Computed values

[rev-vdW-DF2] ordered PbS1.5Se0.25Te0.25 (R3m, rhombohedral) (remark: doubtful: it includes the strain energy of another functional's geometry): formation energy = -0.21 eV atom⁻¹
[PBEsol] ordered K0.75Rb0.25Cl (Cmmm, orthorhombic): formation energy = -2.00 eV atom⁻¹